First-principles data

Crystal & Symmetry & Method & Ti-site bond length averaged over the 8 nearest neighbours [Å] \\
\hline
monoclinic TaTiW2 & P2/m & r2SCAN & 2.772 \\